V3O5F (Pmn2_1, no. 31); r2SCAN+U; hole effective mass along the c axis: 3.9 m0; a-axis hole mass mh,a: 4.7 m0; effective hole mass parallel to b: 5.5 m0
Pu3CuS6 (Cmc2_1, no. 36); r²SCAN; Fermi-level DOS projected onto Cu 3d orbitals (per eV per Cu atom): 0.091; Fermi-level DOS projected onto Pu 6d orbitals (per eV per Pu atom): 0.055; Fermi-level DOS projected onto Pu 5f orbitals (per eV per Pu atom): 2.55; Fermi-level DOS projected onto S 3p orbitals (per eV per S atom): 0.060